Computed values

[MS-B86bl] CsNS3 in R3m, No. 160, keeping the FrNS3 lattice (remark: doubtful: so small a gap may close between the k-points): calculated band gap = 0.08 eV
[PBEsol] Mo2Ru4AgAl in R-3m, -1.2% uniaxial strain along [0001] (remark: without LO-TO splitting): top optical phonon = 378 cm⁻¹
[r2SCAN] PdFe3B2 in Fmm2, No. 42: volume = 9.9 Å³ per atom
[r2SCAN+D3(BJ)+SOC] Rh3Sb in P6_3/mmc, No. 194: energy of formation = -0.24 eV per atom
[rVV10] Mo3S3Se2Te in P3m1, No. 156, +0.8% axial strain in the [1-100] direction: energy relative to the unstrained cell = 0.606 meV/atom, uniaxial stress, positive in tension = 1.188 GPa
[DD-RSH-CAM] Y2CN2O2 in P-3m1, No. 164, ε_biax = -1.5% in the (0001) plane: calculated smallest direct gap = 6.288 eV
[PET-MAD-S 1.6 (machine-learned potential)] B2NAs in I-42d, No. 122: energy of formation = -0.14 eV per atom
[PBEsol] NiRhCaSi2 in I-4m2, No. 119, +2.4% axial strain in the [110] direction: volume = 15.7 Å³ per atom
[r2SCAN] Ga3LuSiGe3O14 in C2/m, No. 12: volume = 9.7 Å³ per atom
[r2SCAN+SOC] Zr3HfC2N2 in Pmmm, No. 47, keeping the HfTi3C2N2 lattice: density of states within about 0.2 eV of the Fermi level = 0.209 states/eV per atom
[PBEsol] CaBa2F6 in Immm, No. 71, keeping the Ba2PbF6 lattice: lowest optical phonon at the zone centre (negative if imaginary) = -41.43 cm⁻¹, mean electronic relative permittivity = 2.343, long-wavelength refractive index (mean over directions) = 1.531
[PBEsol] B5N4P in I-4, No. 82, +0.8% axial strain in the [001] direction: lowest optical phonon at the zone centre (negative if imaginary) = 495.3 cm⁻¹, mean lattice thermal conductivity at 300 K = 203.3 W/(m K), lattice thermal conductivity across the c axis at 300 K = 200.2 W/(m K), lattice thermal conductivity along the c axis at 300 K = 209.6 W/(m K), mean lattice thermal conductivity at 300 K with a single isotope of each element = 234.4 W/(m K)
[PET-OMat-S (machine-learned potential)] Ru2MoTi3 in Cmmm, No. 65: shear modulus (Hill average) = 68.39 GPa, Young's modulus (Hill average) = 183.6 GPa, Poisson's ratio (Hill average) = 0.342, longitudinal speed of sound in a polycrystal = 5.912 km/s, transverse speed of sound in a polycrystal = 2.897 km/s, elastic Debye temperature = 392.8 K
[PBEsol] In2AgCa in R3m, No. 160: bulk modulus = 45 GPa
[PBEsol] InCdMoF6 in P312, No. 149: largest spin moment on one atom = 1.903 μB
[r2SCAN] Cs2K2BeAs2 in R-3m: mean electron mass = 0.29 electron masses
[PBEsol] AgAlC4N4 in P-43m: energy of formation = 0.38 eV per atom
[MS2] ordered Mg0.75Hg0.25Se in Pm-3m, No. 221 (remark: doubtful: it includes the strain energy of another functional's geometry): energy of mixing from MgSe and HgSe in the Fm-3m structure = 21.52 meV/atom
[PBEsol] B20 NiSi in P213, -2.4% uniaxial strain along [111]: lowest optical phonon at the zone centre (negative if imaginary) = 115.7 cm⁻¹
[MACE-MPA-0 (machine-learned potential)] Cu3RbO2 in P-3m1, No. 164: energy of formation = -0.81 eV per atom
[HSE06] HgAgCuSiTe4 in I-4, No. 82: energy of formation = -0.22 eV per atom
[PBEsol] IrLiRb2Br6 in P-3m1, No. 164, ε_biax = -2.4% in the (11-20) plane: energy relative to the unstrained cell = 2.837 meV/atom, mean in-plane stress, positive in tension = -0.669 GPa
[PBEsol] ZnSr2Ba in P4/mmm, No. 123 (remark: without LO-TO splitting): top optical phonon = 109 cm⁻¹
[PBEsol] Ga2Al3Sb2As3 in Cm, No. 8: longitudinal speed of sound in a polycrystal = 4.928 km/s, transverse speed of sound in a polycrystal = 2.803 km/s, elastic Debye temperature = 317.1 K, hole mass (harmonic mean over directions) = 0.153 m_e
[r2SCAN] Mo3Cu2 in I4/mmm: density = 9.746 g/cm³, mean distance to the nearest neighbour = 2.620 Å, lattice constant a = 3.152 Å, lattice constant c = 14.24 Å, mean distance from the Mo site to its 14 nearest neighbours = 2.836 Å
[PBEsol] AlAsO4 in F-43m: static permittivity = 4.2
[PBEsol0+SOC] Pb3Mg3Se5Te in P3m1, No. 156: calculated band gap = 1.74 eV
[LDA] Sc3InSeTe5 in R3m, No. 160: energy of formation = -1.03 eV per atom
[HSE06] AuLi in P213, on the lattice of AuZn: density of states within about 0.2 eV of the Fermi level = 0.214 states/eV per atom
[r2SCAN+D3(BJ)+SOC] ZnCdSeTe in P3m1, No. 156: volume = 28.2 Å³ per atom
[r2SCAN] Sn6S5Se in P-3m1, No. 164, keeping the Pb6S5Se lattice: lowest optical phonon at the zone centre (negative if imaginary) = -112.5 cm⁻¹
[PET-OMat-S (machine-learned potential)] NbAlPb2O6 in Fm-3m, No. 225: volume = 12.5 Å³ per atom